{"compound": "orthorhombic AgIn₂NiSb₂", "space_group": "F222", "method": "r2SCAN+rVV10", "volume per atom [Å³ per atom]": 20.9}
{"compound": "rhombohedral BiSb₇", "space_group": "R3m", "method": "HSE06 hybrid DFT", "G_VRH [GPa]": 24.30, "E_Hill [GPa]": 59.52, "maximum zone-centre phonon frequency ω_max of the modelled cell [cm^-1]": 165.1, "enthalpy of mixing ΔH_mix with respect to pure R3̄m bismuth and R3̄m antimony [meV per atom]": 1.827, "Poisson's ratio (Hill)": 0.225, "longitudinal wave velocity of the polycrystalline aggregate [km/s]": 3.150}
{"compound": "TiZrCrMo3", "space_group": "R3m", "method": "r2SCAN meta-GGA", "softest optical mode frequency at q = 0 (negative if unstable) [cm^-1]": 167.3}
{"compound": "tetragonal ordered Cd₀.₄Zn₀.₆Te", "space_group": "I4̄m2", "system": "[100], [001] shear strain component = +2.4%", "method": "AM05", "calculated Eg [eV]": 0.94, "lab value": "Cd0.4Zn0.6Te (alloy, zincblende, F-43m): optical gap 1.7 eV (film, direct, thermally evaporated, annealed at 400 C in Ar, UV-VIS-NIR spectroscopy)"}
{"compound": "ω-Fe", "method": "DFT (PBEsol)", "remark": "doubtful", "softest optical mode frequency at q = 0 (negative if unstable) [cm^-1]": 139.6}
{"compound": "trigonal Zr₂SnS₃Se₃", "space_group": "P3m1", "method": "r2SCAN meta-GGA", "hole effective mass (harmonic mean over directions) [m0]": 0.290}
{"compound": "LiZnSb", "space_group": "F-43m", "method": "PET-OMAD-S (machine-learned potential)", "volume per atom [Å³ per atom]": 20.8}
{"compound": "Heusler VRu₂Si", "method": "MS-B86bl", "remark": "not the ground state", "volume per atom [Å³ per atom]": 12.9}
{"compound": "Ta2ZrWC3", "space_group": "R3m", "method": "PET-OMat-S (machine-learned potential)", "E_form [eV/atom]": -0.53}
{"compound": "tetragonal Pd₄Ni", "space_group": "I4/mmm", "method": "DFT-LDA", "magnetization M [μB/atom]": 0.37}
{"compound": "TiPdGe", "space_group": "P-62m", "system": "+3.6% biaxial strain in the (0001) plane", "method": "r2SCAN meta-GGA", "remark": "without LO-TO splitting", "maximum zone-center phonon frequency (no LO-TO splitting) [cm^-1]": 247}
{"compound": "triclinic In₃GaTe₄I₄", "space_group": "P1", "method": "optPBE-vdW", "volume per atom [Å³ per atom]": 40.7}
{"compound": "monoclinic Fe₂Co₃Ni", "space_group": "C2/m", "method": "SOGGA11", "magnetization M [μB/atom]": 1.79}
{"compound": "A15 Cr₃Ge", "system": "under biaxial strain of -4.5% in the (111) plane", "method": "HSE06 hybrid DFT", "softest optical mode frequency at q = 0 (negative if unstable) [cm^-1]": 167.7}
{"compound": "Ti2NbBi", "space_group": "P4/mmm", "method": "DFT (PBEsol)", "elastic stiffness c13 [GPa]": 76.86, "elastic stiffness c33 [GPa]": 233.8, "elastic stiffness c44 [GPa]": 64.12, "Poisson's ratio (Hill)": 0.285, "longitudinal wave velocity of the polycrystalline aggregate [km/s]": 4.872, "transverse wave speed cT in a polycrystalline solid [km/s]": 2.670}
{"compound": "D022 VNi₃", "system": "[100], [001] shear strain component = +1.12%", "method": "PET-OMat-S (machine-learned potential)", "softest optical mode frequency at q = 0 (negative if unstable) [cm^-1]": 202.8}
{"compound": "rhombohedral CdZn₄Se₂Te₃", "space_group": "R3m", "system": "under uniaxial strain of +1% in the [11̄00] direction", "method": "HSE06 hybrid DFT", "softest optical mode frequency at q = 0 (negative if unstable) [cm^-1]": 27.34}
{"compound": "rhombohedral YInSe₃", "space_group": "R3c", "method": "SevenNet-0 (machine-learned potential)", "E_form [eV/atom]": -1.14}
{"compound": "orthorhombic Rb₂PtTe₂", "space_group": "Immm", "method": "r2SCAN meta-GGA", "remark": "without LO-TO splitting", "maximum zone-center phonon frequency (no LO-TO splitting) [cm^-1]": 177}
{"compound": "triclinic ordered InTe₀.₅Se₀.₅", "space_group": "P1", "method": "PBEsol+D3(BJ)", "remark": "doubtful: it relaxed to a cell whose proportions differ from the given one's by over 8%", "maximum zone-centre phonon frequency ω_max of the modelled cell [cm^-1]": 205.3}
{"compound": "tetragonal Nb₂RuAg", "space_group": "P4/mmm", "system": "using the Nb₂RuNi cell parameters", "method": "HISS", "calculated Eg [eV]": 0.00}
{"compound": "orthorhombic Nb₃WCN₂", "space_group": "Imm2", "method": "DFT (PBEsol)", "Debye characteristic temperature from elastic data [K]": 606.3}
{"compound": "trigonal CsGaSbH", "space_group": "P3m1", "method": "r2SCAN meta-GGA", "softest optical mode frequency at q = 0 (negative if unstable) [cm^-1]": 61.89}
{"compound": "tetragonal Au₂AgIn₂Sn", "space_group": "P4̄m2", "system": "under biaxial strain of -1.5% in the (001) plane", "method": "DFT (PBEsol)", "softest optical mode frequency at q = 0 (negative if unstable) [cm^-1]": 40.55}
{"compound": "α′-Ag3In", "space_group": "Pm-3m", "method": "r2SCAN meta-GGA", "electronic density of states near the Fermi level (within about 0.2 eV) [states/eV per atom]": 0.290, "⟨vF⟩ [10⁵ m/s]": 12.70}
{"compound": "tetragonal Cs₂SnCl₂Br₂", "space_group": "I4/mmm", "method": "r2SCAN meta-GGA", "volume per atom [Å³ per atom]": 40.1}
{"compound": "tetragonal CuAgMnSnSe₄", "space_group": "I4̄", "system": "using the CuAgHgSnSe₄ cell parameters", "method": "HSE06 hybrid DFT", "largest single-site spin moment (m_max) [μ_B]": 4.576}
{"compound": "trigonal GeSiC", "space_group": "P3m1", "system": "at 3 GPa", "method": "r2SCAN-L", "volume per atom [Å³ per atom]": 13.8}
{"compound": "trigonal TlGa₃Al₂As₆", "space_group": "P3m1", "method": "SevenNet-0 (machine-learned potential)", "G_VRH [GPa]": 21.97, "E_Hill [GPa]": 58.26, "elastic stiffness c11 [GPa]": 85.97, "elastic stiffness c12 [GPa]": 40.55, "elastic stiffness c13 [GPa]": 38.63, "elastic stiffness c33 [GPa]": 95.18}
{"compound": "tetragonal Ba₂SeH₂", "space_group": "I4/mmm", "method": "PET-OMAD-S (machine-learned potential)", "G_VRH [GPa]": 14.28, "E_Hill [GPa]": 37.77, "elastic stiffness c11 [GPa]": 66.90, "elastic stiffness c12 [GPa]": 18.15, "elastic stiffness c13 [GPa]": 26.33, "elastic stiffness c33 [GPa]": 46.61}
{"compound": "orthorhombic LaYCu₂In₆", "space_group": "Amm2", "method": "MACE-MPA-0 (machine-learned potential)", "volume per atom [Å³ per atom]": 23.8}
{"compound": "trigonal MnTe₂", "space_group": "P3̄m1", "method": "BEEF-vdW", "electronic density of states near the Fermi level (within about 0.2 eV) [states/eV per atom]": 0.442, "⟨vF⟩ [10⁵ m/s]": 5.281, "spin polarization P close to the Fermi level [%]": 61.18, "G_VRH [GPa]": 11.58, "E_Hill [GPa]": 30.40, "elastic stiffness c11 [GPa]": 59.23}